| Crystal | Space group | System | Functional | Result |
|---|---|---|---|---|
| tetragonal iron monotelluride | P4/nmm | V_Fe (q = 0) defect, simulation box of 32 atoms | r2SCAN+rVV10 | average DOS within approximately ±0.4 eV of the Fermi level 0.539 states/eV per atom; spin polarization ratio near the Fermi energy 4.75 %; largest atomic spin magnetic moment 2.856 Bohr magnetons |
| Ga₅P₂As₃ | Cm | As_P (q = 0) defect, simulation box of 30 atoms | DFT (PBEsol) | calculated energy of the lowest unoccupied state relative to the highest occupied state 0.879 eV |
| TiTaSiGe | Pmn2₁ | - | DFT (PBE) | atomic volume 16.2 Å3/atom |
| Mg₃ZnI₈ | P3̄m1 | - | rev-vdW-DF2 | E_form -1.23 eV/atom |
| defect chalcopyrite zinc aluminum selenide | - | V_Al (q = 0) defect (site 1 of 2), 35-atom supercell, referenced to the pure elements | DFT (r2SCAN) | formation enthalpy 4.41 eV |
| ZrMoP₂ | P6̄m2 | (112̄0) surface plane, film 9.9 angstroms in thickness | DFT (PBE) | average DOS within approximately ±0.2 eV of the Fermi level 0.623 states/eV per atom |
| AlBN₂ | Pmc2₁ | Pb_Al defect, site fraction 1/8 | DFT (r2SCAN) | net spin magnetization integrated over the cell 1 Bohr magnetons; largest atomic spin magnetic moment 0.194 Bohr magnetons |
| Al₂GaBNP₃ | Amm2 | C_N defect, site fraction 1/4 | DFT (r2SCAN) | calculated energy of the lowest unoccupied state relative to the highest occupied state 0.000 eV |